compound; symmetry; method; remark; Pugh's ratio B/G; longitudinal wave speed cL [km s⁻¹]; transverse speed of sound [km s⁻¹]; average sound speed v_avg [km s⁻¹]; characteristic Debye temperature Θ [K]; κ_min [W/(m K)]
V7B4C4; Immm; DFT-r2SCAN; metallic, and in good metals electrons carry most of the heat; 1.34; 10.2; 6.27; 6.92; 1000; 3.0
Sr₃N₂; Ia3̄, #206; DFT-r2SCAN; -; 2.31; 4.54; 2.38; 2.66; 278; 0.64
Pd₂Y₂O₇; Fd3̄m, #227; DFT-r2SCAN; -; 1.97; 7.24; 3.99; 4.44; 580; 1.6
La₂(C₄O₄)(SO₄)₂·4H₂O; P2₁/c, #14; r2SCAN+rVV10; -; 2.59; 4.76; 2.40; 2.69; 365; 1.1
FeW₈; I4/mmm, #139; DFT-r2SCAN; metallic, and in good metals electrons carry most of the heat; 2.05; 5.19; 2.82; 3.15; 376; 0.97
La2Pt5Ga4; Fmmm; DFT-r2SCAN; metallic, and in good metals electrons carry most of the heat; 2.47; 4.12; 2.12; 2.37; 263; 0.64
Ba2Pd6SiP; R-3m; DFT-r2SCAN; metallic, and in good metals electrons carry most of the heat; 3.57; 4.20; 1.90; 2.14; 232; 0.59
ReYBa₂O₆; Fm3̄m, #225; DFT-r2SCAN; -; 2.26; 5.80; 3.06; 3.42; 415; 1.1
GaPt₃; P4/mbm, #127; DFT-r2SCAN; metallic, and in good metals electrons carry most of the heat; 3.34; 4.25; 1.96; 2.21; 267; 0.75
CaIr4Sb12; Im-3; DFT-r2SCAN; metallic, and in good metals electrons carry most of the heat; 1.79; 4.42; 2.50; 2.78; 286; 0.62
Al₃Na₄Ge₃O₁₂Cl; P4̄3n, #218; DFT-r2SCAN; -; 2.24; 5.68; 3.00; 3.36; 397; 1.0
TaAlBa₂O₆; Fm3̄m, #225; DFT-r2SCAN; -; 1.69; 6.48; 3.73; 4.14; 529; 1.4